With r2SCAN+rVV10 on rescaled rev-vdW-DF2 geometries, we obtain for outward H diffusion at the Si-terminated (10-11) facet of hexagonal MoSi2 (9.8 H/nm² adlayer (7/cell), weakest-bound atom, 2.15–4.3 Å deep → subsurface ≤ 2.15 Å deep, most stable site of each range, rest on the surface) (remark: not checked against measurements) an overall energy barrier without zero-point correction of 0.40 eV.
Calculations on the reaction O-H* + Cu(hfac)2 → O-Cu(hfac)* + Hhfac (first ligand exchange) on α-cristobalite SiO2(101) with 4.9 single silanols per nm² (1.63 nm² cell) with HSE06-D3(BJ)//r2SCAN+rVV10 (remark: r2SCAN+rVV10 missed its lab check on barriers; the saddle may be that of another motion) yield a max(E_j − E_i) over all states i and later states j of the reaction path, including the desorbed state of 1.51 eV.
With BEEF-vdW on rescaled rev-vdW-DF2 geometries, we obtain for O out-diffusion at the stepped Ru(10-15) surface (5 O* per cell, areal density 4.9 nm⁻², weakest-binding O emerging from its minimum-energy site ≤ 2.15 Å deep to its minimum-energy surface site, other O* staying adsorbed) (remark: not checked against measurements) an overall energy barrier without zero-point correction of 0.06 eV.
With rev-vdW-DF2, we obtain for outward hopping of O atoms at the CoSi(100) surface with Co/Si termination (4 O* per cell, areal density 5.1 nm⁻², weakest-binding O emerging from its minimum-energy site ≤ 2.15 Å deep to its minimum-energy surface site, other O* staying adsorbed) (remark: not checked against measurements; the saddle leads to a state with another adatom moved) an overall energy barrier without zero-point correction of 0.18 eV.
With RPBE on rescaled rev-vdW-DF2 geometries, we obtain for inward diffusion of B at the Ni-terminated δ-Ni2Si(100) surface (axes b < a < c, 1.9 B atoms/nm², from its most stable site up to 2.15 Å deep to that 2.15 to 4.3 Å deep) (remark: not checked against measurements; a whole plane shifted sideways, so it may depend on the slab's size) an overall energy barrier without zero-point correction of 1.96 eV.
Calculations on the reaction O-H* + Mn(iPr-amd)2 → O-Mn(iPr-amd)* + HiPr-amd (first ligand exchange; iPr-amd = N,N'-diisopropylacetamidinato) on hydroxylated m-HfO2(-111) with 2.3 terminal and 2.3 bridging OH groups per nm² (surface cell area 1.31 nm²) with HSE06-D3(BJ)//r2SCAN+rVV10 (remark: r2SCAN+rVV10 missed its lab check on barriers; a barrierless path may exist) yield a max(E_j − E_i) over all states i and later states j of the reaction path, including the desorbed state of 1.12 eV.
With rev-vdW-DF2//r2SCAN+rVV10, we obtain for the reaction N-H* + V(NMe2)4 → N-V(NMe2)3* + HNMe2 (first ligand exchange) on β-Si3N4(0001) surface with 6.0 NH2/nm² and 6.0 NH/nm² (surface cell area 1.50 nm²) (remark: r2SCAN+rVV10 missed its lab check on barriers; includes a rearrangement after desorption) a max(E_j − E_i) over all states i and later states j of the reaction path, including the desorbed state of 1.42 eV.
With rev-vdW-DF2//r2SCAN+rVV10, we obtain for the reaction O-H* + ZrCl4 → O-ZrCl3* + HCl (first ligand exchange) on hydroxylated β-Ga2O3(010), with 5.8 terminal OH and 5.8 bridging OH per nm² (1.37 nm² cell) (remark: r2SCAN+rVV10 missed its lab check on barriers; other bonds change too; the path ends above the lowest product, and the step's own rise may be far lower) a max(E_j − E_i) over all states i and later states j of the reaction path, including the desorbed state of 0.88 eV.
With HSE06-D3(BJ)//r2SCAN+rVV10, we obtain for the ligand transfer Cl* + Sn(acac)2 → acac* + SnCl(acac), which hands acac to a top Cu atom (originally bonded to 3 Cl) on (110) CuCl (surface unit cell of 1.60 nm²) (remark: r2SCAN+rVV10 missed its lab check on barriers; a higher saddle may lie on the way; a lower path may exist; the product has a lower form; the saddle may be that of another motion; the whole slab distorted, so it may not be the real surface) a largest cumulative energy rise from any state to a later one on the reaction and desorption pathway of 2.58 eV.
With HSE06-D3(BJ)//r2SCAN+rVV10, we obtain for the reaction CH3(g) + H* → CH4(g) (abstraction by a radical) at a surface Ge atom on H-covered Ge(110) (1.36 nm² cell) (remark: r2SCAN+rVV10 missed its lab check on barriers; no saddle was found) a max(E_j − E_i) over all states i and later states j of the reaction path, including the desorbed state of 0.13 eV.
With HSE06-D3(BJ)//r2SCAN+rVV10, we obtain for the ligand transfer F* + AlCl3 → Cl* + AlFCl2, which hands Cl to the added Al atom (originally bonded to 5 F) on α-AlF3 (01-12) surface with one additional AlF3 unit on it (surface unit cell of 1.92 nm²) (remark: r2SCAN+rVV10 missed its lab check on barriers; a higher saddle may lie on the way; a lower path may exist; a more strongly bound state lies off this path; the barrier may be largely the molecule's release from another site) a largest cumulative energy rise from any state to a later one on the reaction and desorption pathway of 2.50 eV.
Calculations on inward diffusion of H at the Al-terminated NiAl(100) surface (the most weakly bound atom of an adsorbed layer of 10.6 H atoms/nm² (7 per cell), with the others left on the surface, from its most stable site on the surface to that up to 2.15 Å deep) with BEEF-vdW on rescaled rev-vdW-DF2 geometries (remark: not checked against measurements) yield an overall energy barrier without zero-point correction of 0.75 eV.
With BEEF-vdW on rescaled rev-vdW-DF2 geometries, we obtain for outward diffusion of H at the Si/Ti-terminated C54-TiSi2(131) surface (axes a < b < c, the most weakly bound atom of an adsorbed layer of 9.5 H atoms/nm² (7 per cell), with the others left on the surface, from its most stable site 2.15 to 4.3 Å deep to that up to 2.15 Å deep) (remark: not checked against measurements) an overall energy barrier without zero-point correction of 0.48 eV.
With BEEF-vdW on rescaled rev-vdW-DF2 geometries, we obtain for P penetration into Rh(111) (1.8 P per nm², inward diffusion, most stable site on the surface to most stable site at 2.15–4.3 Å depth) (remark: not checked against measurements; the saddle leads to a state with a displaced host atom) an overall energy barrier without zero-point correction of 3.27 eV.
With HSE06-D3(BJ)//r2SCAN+rVV10, we obtain for the reaction C2H5* + H* → C2H6(g) (recombinative desorption) at two neighbouring top atoms (N-C2H5 and N-H) on otherwise H-covered GaN(000-1) (H on three top atoms in four, 1.05 nm² cell) (remark: r2SCAN+rVV10 missed its lab check on barriers; a spin crossing wasn't calculated) a max(E_j − E_i) over all states i and later states j of the reaction path, including the desorbed state of 4.20 eV.
With BEEF-vdW on rescaled rev-vdW-DF2 geometries, we obtain for F outdiffusion at θ-CuAl2(001) (Al termination) (1.4 F atoms/nm², from the lowest-energy site at a depth of 2.15–5 Å to the lowest-energy site within 2.15 Å below the surface) (remark: not checked against measurements) an overall energy barrier without zero-point correction of 0.62 eV.
Calculations on the etch step (*Si)(*SiH)2Si• + ClF3(g) → (*Si)(*SiH)2SiF + ClF2(g) (the dangling bond taking F from ClF3) on Si(110), with one H on each top Si atom (1.25 nm² cell) with HSE06-D3(BJ)//r2SCAN+rVV10 with a ωB97M-V cluster correction (remark: r2SCAN+rVV10 missed its lab check on barriers; a structure isn't fully relaxed; no saddle was found; other bonds change too; semilocal DFT tends to lower or remove radicals' barriers) yield a max(E_later − E_earlier) over all pairs of states on the reaction pathway, desorption included of 3.03 eV.
Calculations on the etch step *Al + *OH + HF(g) → *Al-F + H2O(g) (HF turning OH into H2O; once the site has reacted with 1 HF) on bare α-Al2O3(1-102) (1.22 nm² cell) with r2SCAN+rVV10 (remark: not checked against measurements; a better way to the gas may need less; a lower path may exist) yield a max(E_later − E_earlier) over all pairs of states on the reaction pathway, desorption included of 3.43 eV.
Calculations on outward hopping of O atoms at the RuAl(110) surface with Al/Ru termination (10.5 O/nm² adlayer (8/cell), weakest-bound atom, 2.15–4.3 Å deep → subsurface ≤ 2.15 Å deep, most stable site of each range, rest on the surface) with r2SCAN+rVV10 on rescaled rev-vdW-DF2 geometries (remark: not checked against measurements; the slab may have a lower magnetic state) yield an overall energy barrier without zero-point correction of 1.16 eV.
With rev-vdW-DF2//r2SCAN+rVV10, we obtain for the etch step *TaOF + *F → TaOF2(g) (the Ta is an adatom, and takes F from the terrace) on Ta(110) with 0.8 F per nm² on its terrace (1.23 nm² cell) (remark: not checked against measurements; a higher saddle may lie on the way; its electronic state is in doubt; the open-shell product is less sure) a largest cumulative energy rise from any state to a later one on the reaction and desorption pathway of 4.51 eV.